Simulation summary

ZrNb2Mn (space group Immm, No. 71) was studied in TM, where its near-Fermi-level density of states (DOS, window half-width ≈ 0.2 eV) equals 0.787 states/eV per atom and its average Fermi velocity equals 4.038 10⁵ m/s.
Nb2Mo4IrPt (space group Pm, No. 6) was studied in PBEsol, where its lowest zone-centre optic mode frequency (negative when imaginary) equals 73.68 cm-1.